Q: What does r2SCAN+rVV10 give for an adsorbed Ru monomer on Cu(110) stretched biaxially by 1.5% (remark: the adatom is metastable, as it's lower once it enters or rearranges the surface)?
A: The shortest distance to an Cu atom at the most stable adsorption site is 2.42 Å, the vertical distance above the outermost atom of the clean surface, at the minimum-energy site is 1.18 Å, the Bader charge q in the most favorable site is -0.03 e and the magnitude of the Hirshfeld atomic spin population N↑ − N↓ of the adatom at the minimum-energy site is 2.25 μB.